Simulation summary

tetragonal WSiO4 [I4_1md, tetragonal] by MACE-MPA-0 (machine-learned potential) => elastic constant C44 83.29 GPa, Poisson's ratio (Hill average) 0.339, longitudinal speed of sound in a polycrystal 6.443 km/s, transverse speed of sound in a polycrystal 3.178 km/s, elastic Debye temperature 490.3 K
YGaN2 [P-4m2], +1.5% uniaxial strain along [001] by LDA => calculated smallest direct gap 1.588 eV
Cd5ZnP2BiAs [Amm2], +1.5% biaxial strain in the (001) plane by PBE => calculated band gap 0.0 eV
monoclinic ordered ZnSe0.5Te0.5 [Pm, monoclinic], ordered, space group Pm, 56% unlike pairs by Stillinger-Weber (force field) => volume 26 Å³/atom
hexagonal niobium monophosphide (NbP) [P6_3mc, hexagonal] by r2SCAN (remark: doubtful) => density of states within about 0.2 eV of the Fermi level 0.397 states/eV per atom
CdI2-type cobaltous bromide, lattice parameters set to FeBr2 values by LDA => net moment 1.0 μB/atom
orthorhombic Cr2Fe2NiO8 [Cmce, orthorhombic] by PBE+U => net moment 0.6 μB/atom
hexagonal HfWS2Se2 [P-6m2, hexagonal] by PBE (remark: doubtful: it includes the strain energy of another functional's geometry) => energy of formation -0.9 eV/atom